First-principles data

Compound & System & Functional & VBM depth below vacuum [eV] \\
\hline
PbI$_2$ (lead iodide) & nanosheet, in-plane ε$_{xx}$ = ε$_{yy}$ = +1% & PBE+D3(BJ) & 6.44 \\
As1 Se1 Sn1 & nanosheet & GGA-PBEsol & 5.80 \\